Computed values

Crystal	System	Theory	Remark	Gibbs energy of reaction at 300 °C and 1 bar [kJ/mol]	Gibbs energy of reaction at 400 °C and 1 bar [kJ/mol]
gas-phase reaction SiCl(CH3)3 + SiH3OSiOSiH3 → Si(CH3)3(SiCl(OSiH3)2)	second reactant: a molecular model of a twofold Si, which is a silylene; surface modeled: silica	ωB97M-V//ωB97X-D3(BJ)	not checked against measurements	-25.8	-8.5